Calculated properties

Crystal & System & Theory & Remark & k_B T² d ln k_des/dT for molecular desorption at 250 °C [eV] & log10 k_des (k_des in s⁻¹) for desorption of the intact molecule at 150 °C & log10 k_des (k_des in s⁻¹) for desorption of the intact molecule at 250 °C & log10 k_des (k_des in s⁻¹) for desorption of the intact molecule at 350 °C & log10 k_des (k_des in s⁻¹) for desorption of the intact molecule at 450 °C \\
\hline
methylated a-SiO2 slab modeling SiOCH, bearing 2.8 Si-CH3 groups and 1.4 OH groups per nm² & Hf(NO3)4 adsorbed, slab cell with a surface area of 1.45 nm² & transition-state theory on optB88-vdW//r2SCAN+rVV10 & not checked against measurements; one patch of a glass that a learned potential made; the slab may have a lower form & 1.06 & 6.7 & 9.2 & 10.8 & 11.9 \\